- LaTiGe3 (P63/mmc, #194), neutral La-site vacancy (VLa), 30-atom simulation cell, with respect to the elemental phases: SevenNet-0 (machine-learned potential) defect formation energy 3.77 eV